compound, system, functional, mean Co–N_ring bond distance [Å], average Co–OH₂ bond length [Å], number of solute–outer water hydrogen bonds with the solute as donor, number of hydrogen bonds accepted from outer-sphere water molecules
[Co(C2H2N3)(H2O)5]⁺(aq), "octahedral, quartet, ligand bound by 1 ring N; ligand, in any protonation state: 1,2,4-triazole", B3LYP-D4/C-PCM with 12 explicit outer waters, 2.077, 2.165, 9, 7